DFT results

| formula | symmetry | system | functional | remark | result |
|---|---|---|---|---|---|
| reaction Ti(N(CH3)2)3(Cp)* → Ti(N(CH3)2)2(Cp)* + N(CH3)2* on Si-terminated TiSi(210) (axes b < c < a) | - | - | rev-vdW-DF2 | this method missed its lab check | activation barrier from the adsorbed reactant 0.62 eV; energy of the transition state relative to the gas-phase reactant -0.56 eV |
| V_O + N near the interface of o-Hf0.5Zr0.5O2(100) on amorphous Al2O3 | - | 0.0 Å into the a-Al2O3 from interface 1 | HSE06 hybrid DFT | one site in one model; includes a wider rearrangement of the stack; its depth differs with its charge; this method missed its lab check | transition level above valence band of orthorhombic Hf0.5Zr0.5O2 (+5/+4) 1.13 eV |
| bare rutile SnO2(110) | - | ordered monolayer of the amine C12H27N (R-NH2 → RNH2*, R = dodecyl) | optB88-vdW on rev-vdW-DF2 geometries | not checked against measurements; sensitive to the slab's thickness; a small difference, which magnifies errors | reaction energy per added molecule (on going from 2.33 to 3.11 per nm², negative if favourable) -2.5 eV |
| Co substitution for Al at the Al-terminated θ-CuAl2(001) ∥ N-terminated WC-type TaN(0001) CSL interface | - | on the most loosely packed Al site, 1.08 nm²/solute, 3:15 matched surface cells, rotated 15°, TaN strained by 0.1%/-3.7% | r2SCAN meta-GGA | not checked against measurements; an idealized interface, with no sites tried inside the TaN | segregation energy from a substitutional site in bulk CuAl2 (negative if bound) -0.76 eV |
| cubic yttria | Ia-3, No. 206 | H_i-Si_Y pair, charge 0, C3 symmetry, local vibrational mode: the 2nd highest of 4, a bend or wag of H across its bond to Si, 2-fold degenerate | r2SCAN meta-GGA | the structure may be metastable in r2SCAN | harmonic wavenumber 920 cm-1; harmonic wavenumber (from the fewer displacements used to compare functionals) 922 cm-1; harmonic wavenumber (D in place of the defect's H) 675 cm-1 |
| ruthenium interstitial in amorphous Ge2As3Se5 | - | in the 0 charge state, mean over the most stable site of each cell | r2SCAN meta-GGA | not checked against measurements; a learned potential made the glass; the guest binds to a flaw of the glass in some cells; the glass settled further in some cells | solution energy (against bulk Ru) -0.01 eV; solution energy (against a free Ru atom) -6.28 eV |
| monoclinic HfO2 | P21/c | Ti on Hf's site next to interstitial N, charge +3, atom: Ti with 6 O at 1.84 to 2.34 Å and 1 N at 2.29 Å, part of the defect | r2SCAN meta-GGA | - | Bader charge of Ti (ground state) 2.25 e |
| vacuum-separated Hf0.5Zr0.5O2 (100) slab containing 8 cation planes and constructed from the tetragonal structure (space group P42/nmc) | - | hkl for a 3.6 × 3.6 × 5.2 Å cell, Hf/Zr planes alternating, +1 O (peroxide) per face per 37 Å² | r2SCAN+rVV10 | not checked against measurements; it may have no barrier to the lower form; only metastable | mean bond length of O bound to 2 cations (at the face with the lower vacuum level) 2.00 Å; mean Bader charge of O bound to 2 cations (at the face with the lower vacuum level) -1.25 e; mean bond length of O bound to 3 cations (at the face with the lower vacuum level) 2.11 Å; mean Bader charge of O bound to 3 cations (at the face with the lower vacuum level) -1.30 e; mean bond length of peroxide O bound to 2 cations (at the face with the lower vacuum level) 2.21 Å; mean Bader charge of peroxide O bound to 2 cations (at the face with the lower vacuum level) -0.68 e |